Simulation summary

surface reaction CH3C(C)O(ads) + O(ads) → CH2C(C)O(ads) + OH(ads) on Ru(10-15)
functional: r2SCAN+rVV10//rev-vdW-DF2
remark: the same calculation in rev-vdW-DF2 missed its lab check
reaction barrier referenced to the separately adsorbed reactants: 1.40 eV